CrCl3, sheet, +3% biaxial strain in its plane by GGA-PBEsol → electron affinity χ 4.93 eV
GeS, two-dimensional crystal, ε_biax = +1% in plane by BLYP → electron affinity χ 2.92 eV
HfSeTe, two-dimensional crystal by GGA-PBEsol (remark: doubtful) → electron affinity χ 5.22 eV
MoSSe, two-dimensional crystal, ε_biax = +1.5% in plane by LAK (remark: doubtful) → electron affinity χ 4.19 eV
GeSb₂S₂Te₂, two-dimensional crystal, ε_biax = -1.6% in plane by rVV10 (remark: doubtful) → electron affinity χ 5.48 eV
WSeTe, two-dimensional crystal by RPBE (remark: doubtful) → electron affinity χ 3.21 eV
Al2SeS, sheet by GGA-PBE → electron affinity χ 3.93 eV
GaSbSeTe₂, two-dimensional crystal by LDA → electron affinity χ 5.21 eV
LiGaSSe, two-dimensional crystal, lattice parameters set to InGaSSe values by GGA-PBEsol (remark: doubtful) → electron affinity χ 5.55 eV
Tl4O3, sheet by HSE06@PBE → electron affinity χ 3.50 eV
BiSbSeTe2, sheet by LDA → electron affinity χ 4.69 eV
WTe₂, two-dimensional crystal, ε_biax = +0.5% in plane by HSEsol (remark: doubtful: the step to a band edge, which was taken from another method's bands, may not hold here) → electron affinity χ 3.45 eV
HfSnS₄, two-dimensional crystal by GGA-PBEsol → electron affinity χ 6.26 eV
InSbSeTe₂, two-dimensional crystal, lattice parameters set to BiSbSeTe₂ values by PBE+D3(BJ) (remark: doubtful) → electron affinity χ 4.41 eV
Pt2SSe3, sheet by LDA (remark: doubtful) → electron affinity χ 4.49 eV
HgCl₂, two-dimensional crystal by GGA-PBE → electron affinity χ 5.29 eV
GeSiO₃, two-dimensional crystal by GGA-PBEsol → electron affinity χ 1.57 eV
InS, two-dimensional crystal, in-plane uniaxial ε = +1.5%, ⊥ shortest lattice translation, other dimensions kept constant by HSE06@PBE → electron affinity χ 4.19 eV
Hf₃ZrSe₈, two-dimensional crystal by r²SCAN → electron affinity χ 5.00 eV
WMoTe₄, two-dimensional crystal by RPBE → electron affinity χ 3.70 eV
MoSe₂, two-dimensional crystal, uniaxial Δa/a_0 = +1%, with a the shortest lattice vector by HSE03 → electron affinity χ 3.95 eV
Pb₃GeSSe₂Te, two-dimensional crystal, uniaxial Δa/a_0 = -0.75%, with a the shortest lattice vector by HSEsol (remark: doubtful) → electron affinity χ 3.49 eV
SnTe, sheet by HSE06@PBE → electron affinity χ 3.12 eV
SnSe₂, two-dimensional crystal, ε_biax = -1.5% in plane by HSE06 → electron affinity χ 4.93 eV